Calculated properties

amorphous In-Ga-Zn-O (In:Ga:Zn = 3:1:2), O atom (bonded to 3 In and 1 Zn; 3.24 Å from the defect) at interstitial H (charge -1; as H on metal; nearest metals In at 1.7 Å, Ga at 1.9 Å, Zn at 2.9 Å, Ga at 3.0 Å and Ga at 3.2 Å); LAK on r²SCAN geometries (remark: such values missed their lab check; a learned potential made the glass; usually not the lowest form at this charge); quadrupole coupling C_Q of ¹⁷O: -1.55 MHz
amorphous In-Ga-Zn-O (In:Ga:Zn = 4:1:1), O atom (bonded to 3 In and 1 Ga; to 2 In and 1 Ga without the defect; 3.08 Å from the defect) at an O vacancy holding one H (charge +1; as H on metal; the missing O was bonded to 2 In and 1 Ga; nearest metals In at 2.0 Å, In at 2.2 Å, Ga at 2.9 Å, In at 3.3 Å and In at 3.9 Å); HSE06 on r²SCAN geometries (remark: such values missed their lab check; a learned potential made the glass; includes a lasting rearrangement of the glass); quadrupole coupling C_Q of ¹⁷O: -3.44 MHz